Calculated properties

Task: estimate the r2SCAN result for the (100) facet of MoCoB (Pnma) (outermost layer Mo, subsurface Mo and, on the other side, outermost layer Co, subsurface B).
Answer: mean surface energy 3.86 J/m² and mean tensile surface stress averaged over directions 4.3 N/m

Q: What does r2SCAN give for the (001) facet of Zr4Co2In5 (P2/m) (outermost layer In, subsurface In and Zr and, on the other side, outermost layer In, subsurface Zr)?
A: The mean surface energy is 1.30 J/m² and the mean tensile surface stress averaged over directions is 1.0 N/m.

Task: estimate the r2SCAN result for the (110) facet of Ag3Sn2Ge3P6 (I-43m) (outermost layer 2 Ag, subsurface Ge2P3 and, on the other side, outermost layer Ag2Sn2P2, subsurface 2 Ag).
Answer: mean surface energy 0.81 J/m² and mean tensile surface stress averaged over directions 1.0 N/m

Q: What does r2SCAN give for the (110) facet of Zn2SnSiP4 (I-4) (outermost layer ZnSnP2, subsurface P and, on the other side, outermost layer P, subsurface ZnSi)?
A: The mean surface energy is 0.89 J/m², the empty surface states below conduction bottom is 0.61 eV and the mean tensile surface stress averaged over directions is 0.6 N/m.